DFT results

Compound, Symmetry, Theory, Remark, Energy of mixing from ZrHfSiO6 and ZrPbSiO6 in the P2 structure [meV/atom]
Zr2HfPbSi2O12, C2, HSE06, doubtful: it includes the strain energy of another functional's geometry, 0.328